Computed values

* Ba₂ZrO₃ (space group Immm, no. 71), neutral oxygen-site vacancy, O-rich: DFT (r2SCAN) E_form 6.76 eV
* Ni12Ir4Ge10BAs5 (space group P1): r2SCAN-L average volume per atom 14.2 A^3/atom
* K₂Ca₃Co₈Ge₈ (space group I4/mmm, no. 139): r2SCAN+rVV10 exfoliation energy 20.3 meV/Å², non-dispersion part of the exfoliation energy 14.3 meV/Å²
* (110) PtTiS₄ surface (space group P4₁22, no. 91): r2SCAN+rVV10 ionisation energy 5.93 eV
* NaAgF₂ (space group R3̄m, no. 166): r2SCAN+rVV10 formation energy per atom -2.06 eV atom⁻¹
* (110) W₂Be₃Si surface (space group P4₃32, no. 212): DFT (r2SCAN) E_surf 2.49 J/m^2
* FeCo7 (space group Fm-3m): DFT (r2SCAN) bulk modulus K 206 GPa
* GeSb8Te (space group Cm): r2SCAN+D4 magnetic moment per atom 0.00 Bohr magnetons per atom